Compound & Space group & Functional & Colour CIELAB (L*) & Colour CIELAB (a*) & Colour CIELAB (b*) & Colour CIELAB (C*) \\
\hline
Pd6Zn2P & P-62m & r²SCAN & 77 & 1 & 3 & 3 \\